First-principles data

[DD-PBE0 on HSE06 geometries] diamond cubic Si (space group Fd-3m), C on Si's site next to S on Si's site, charge +1, spin 1/2, about C3v symmetry, nucleus: Si with 4 Si at 2.35 to 2.36 Å, 4.01 Å from the atom with the most spin, mean of 3 alike (remark: sensitive to the k-mesh): Voronoi spin population of the atom = 0.002 electrons